β′-Mg9Si5, Ni substituting for Mg (11-fold site), 1 of 18 replaced | MS-PBEl | density of states N(E) averaged over approximately EF ± 0.4 eV: 0.239 states/eV per atom
Ag5CuSn2 (Fmm2), Ni substituting for Ag (site 2 of 5), 1 in 20 | PBEsol | density of states N(E) averaged over approximately EF ± 0.4 eV: 0.301 states/eV per atom